DFT results

Formula, Symmetry, Case, Functional, Result
Sr2Pt4SnAs3, P-4m2, 119Sn Mössbauer spectrum, DFT-r2SCAN, isomer shift (IS) at the Sn site relative to CaSnO3 or SnO2 1.91 mm/s; Sn quadrupole splitting 1.26 mm/s; electric field gradient (EFG) V_zz at tin nuclei -15.2 ×10²¹ V/m²; asymmetry parameter of the electric field gradient at Sn 0.00
BaSrSn, Pnma, 119Sn Mössbauer spectrum, DFT-r2SCAN, isomer shift (IS) at the Sn site relative to CaSnO3 or SnO2 1.84 mm/s; Sn quadrupole splitting 0.14 mm/s; electric field gradient (EFG) V_zz at tin nuclei -1.52 ×10²¹ V/m²; asymmetry parameter of the electric field gradient at Sn 0.90
In2USnTe4, P2/m, 119Sn Mössbauer parameters, r2SCAN+rVV10, isomer shift (IS) at the Sn site relative to CaSnO3 or SnO2 3.57 mm/s; Sn quadrupole splitting -0.32 mm/s; electric field gradient (EFG) V_zz at tin nuclei 3.84 ×10²¹ V/m²; asymmetry parameter of the electric field gradient at Sn 0.05
ZrSnF6, P2/c, 119Sn Mössbauer spectrum, r2SCAN+rVV10, isomer shift (IS) at the Sn site relative to CaSnO3 or SnO2 4.17 mm/s; Sn quadrupole splitting 0.98 mm/s; electric field gradient (EFG) V_zz at tin nuclei -11.7 ×10²¹ V/m²; asymmetry parameter of the electric field gradient at Sn 0.27
Pd2RhSn, P4/mmm, 119Sn Mössbauer parameters, DFT-r2SCAN, isomer shift (IS) at the Sn site relative to CaSnO3 or SnO2 1.56 mm/s; Sn quadrupole splitting -0.31 mm/s; electric field gradient (EFG) V_zz at tin nuclei 3.73 ×10²¹ V/m²; asymmetry parameter of the electric field gradient at Sn 0.00
Pd2SnTe3, P-3m1, 119Sn Mössbauer parameters, r2SCAN+rVV10, isomer shift (IS) at the Sn site relative to CaSnO3 or SnO2 2.83 mm/s; Sn quadrupole splitting 0.12 mm/s; electric field gradient (EFG) V_zz at tin nuclei -1.43 ×10²¹ V/m²; asymmetry parameter of the electric field gradient at Sn 0.00
ScIrSn, P63/mmc, 119Sn Mössbauer parameters, DFT-r2SCAN, isomer shift (IS) at the Sn site relative to CaSnO3 or SnO2 1.51 mm/s; Sn quadrupole splitting -2.20 mm/s; electric field gradient (EFG) V_zz at tin nuclei 26.6 ×10²¹ V/m²; asymmetry parameter of the electric field gradient at Sn 0.00
Ca6Sn2NS, Fm-3m, 119Sn Mössbauer parameters, r2SCAN+rVV10, isomer shift (IS) at the Sn site relative to CaSnO3 or SnO2 1.85 mm/s; Sn quadrupole splitting 0.00 mm/s
La12In3Sn, P4/mmm, 119Sn Mössbauer parameters, DFT-r2SCAN, isomer shift (IS) at the Sn site relative to CaSnO3 or SnO2 1.78 mm/s; Sn quadrupole splitting -0.01 mm/s; electric field gradient (EFG) V_zz at tin nuclei 0.067 ×10²¹ V/m²; asymmetry parameter of the electric field gradient at Sn 0.00
VPd14Sn, P4/mmm, 119Sn Mössbauer parameters, DFT-r2SCAN, isomer shift (IS) at the Sn site relative to CaSnO3 or SnO2 1.37 mm/s; Sn quadrupole splitting 0.17 mm/s; electric field gradient (EFG) V_zz at tin nuclei -2.03 ×10²¹ V/m²; asymmetry parameter of the electric field gradient at Sn 0.00
Fr2Sn(NH2)6, P-3, 119Sn Mössbauer parameters, DFT-r2SCAN, isomer shift (IS) at the Sn site relative to CaSnO3 or SnO2 0.41 mm/s; Sn quadrupole splitting 0.13 mm/s; electric field gradient (EFG) V_zz at tin nuclei -1.55 ×10²¹ V/m²; asymmetry parameter of the electric field gradient at Sn 0.00
CsSn2VBr8, P-1, 119Sn Mössbauer parameters, r2SCAN+rVV10, isomer shift (IS) at the Sn site relative to CaSnO3 or SnO2 3.96 mm/s; Sn quadrupole splitting 0.58 mm/s; electric field gradient (EFG) V_zz at tin nuclei -6.94 ×10²¹ V/m²; asymmetry parameter of the electric field gradient at Sn 0.15
Sc2Pd9Sn, P4/mmm, 119Sn Mössbauer parameters, DFT-r2SCAN, isomer shift (IS) at the Sn site relative to CaSnO3 or SnO2 1.73 mm/s; Sn quadrupole splitting 0.01 mm/s; electric field gradient (EFG) V_zz at tin nuclei -0.076 ×10²¹ V/m²; asymmetry parameter of the electric field gradient at Sn 0.00
Ca2Ga2Sn2O9, Pbcn, 119Sn Mössbauer parameters, DFT-r2SCAN, isomer shift (IS) at the Sn site relative to CaSnO3 or SnO2 0.17 mm/s; Sn quadrupole splitting 0.76 mm/s; electric field gradient (EFG) V_zz at tin nuclei 7.99 ×10²¹ V/m²; asymmetry parameter of the electric field gradient at Sn 0.99
Fe3InSnS2, R-3m, 119Sn Mössbauer parameters, DFT-r2SCAN, isomer shift (IS) at the Sn site relative to CaSnO3 or SnO2 2.36 mm/s; Sn quadrupole splitting -3.51 mm/s; electric field gradient (EFG) V_zz at tin nuclei 42.4 ×10²¹ V/m²; asymmetry parameter of the electric field gradient at Sn 0.00
Ni3SnS4, C2, 119Sn Mössbauer parameters, DFT-r2SCAN, isomer shift (IS) at the Sn site relative to CaSnO3 or SnO2 2.00 mm/s; Sn quadrupole splitting -0.10 mm/s; electric field gradient (EFG) V_zz at tin nuclei 1.06 ×10²¹ V/m²; asymmetry parameter of the electric field gradient at Sn 0.94
Sr3Au3Sn2, Cmcm, 119Sn Mössbauer parameters, DFT-r2SCAN, isomer shift (IS) at the Sn site relative to CaSnO3 or SnO2 1.98 mm/s; Sn quadrupole splitting -0.59 mm/s; electric field gradient (EFG) V_zz at tin nuclei 6.52 ×10²¹ V/m²; asymmetry parameter of the electric field gradient at Sn 0.76
Ba2In4Ga3Sn, P-4m2, 119Sn Mössbauer spectrum, DFT-r2SCAN, isomer shift (IS) at the Sn site relative to CaSnO3 or SnO2 2.30 mm/s; Sn quadrupole splitting 1.09 mm/s; electric field gradient (EFG) V_zz at tin nuclei -13.2 ×10²¹ V/m²; asymmetry parameter of the electric field gradient at Sn 0.00
ScPdCuSn, F-43m, 119Sn Mössbauer spectrum, DFT-r2SCAN, isomer shift (IS) at the Sn site relative to CaSnO3 or SnO2 1.39 mm/s; Sn quadrupole splitting 0.00 mm/s
Y5Sn3, P63/mcm, 119Sn Mössbauer parameters, DFT-r2SCAN, isomer shift (IS) at the Sn site relative to CaSnO3 or SnO2 1.79 mm/s; Sn quadrupole splitting -0.93 mm/s; electric field gradient (EFG) V_zz at tin nuclei 11.2 ×10²¹ V/m²; asymmetry parameter of the electric field gradient at Sn 0.03
Ga2SnBi2, I4/mmm, 119Sn Mössbauer parameters, r2SCAN+rVV10, isomer shift (IS) at the Sn site relative to CaSnO3 or SnO2 2.85 mm/s; Sn quadrupole splitting -0.09 mm/s; electric field gradient (EFG) V_zz at tin nuclei 1.03 ×10²¹ V/m²; asymmetry parameter of the electric field gradient at Sn 0.00
K2NpSnSe4, P2/m, 119Sn Mössbauer parameters, r2SCAN+rVV10, isomer shift (IS) at the Sn site relative to CaSnO3 or SnO2 3.77 mm/s; Sn quadrupole splitting -0.16 mm/s; electric field gradient (EFG) V_zz at tin nuclei 1.94 ×10²¹ V/m²; asymmetry parameter of the electric field gradient at Sn 0.03
MgSnO3, R3c, 119Sn Mössbauer spectrum, DFT-r2SCAN, isomer shift (IS) at the Sn site relative to CaSnO3 or SnO2 0.15 mm/s; Sn quadrupole splitting -0.21 mm/s; electric field gradient (EFG) V_zz at tin nuclei 2.49 ×10²¹ V/m²; asymmetry parameter of the electric field gradient at Sn 0.00
HfNbSn, I4/mmm, 119Sn Mössbauer parameters, DFT-r2SCAN, isomer shift (IS) at the Sn site relative to CaSnO3 or SnO2 1.60 mm/s; Sn quadrupole splitting 0.26 mm/s; electric field gradient (EFG) V_zz at tin nuclei -3.13 ×10²¹ V/m²; asymmetry parameter of the electric field gradient at Sn 0.00